crystal	symmetry	system	method	result
ordered Zr0.5Ti0.5NiPd	Cmm2	2/2 superlattice	DFT-r2SCAN	atomic volume 14.9 Å^3/atom
MgZnS2	P3m1	1 + 1 superlattice	BLYP+U	bulk modulus B 55 GPa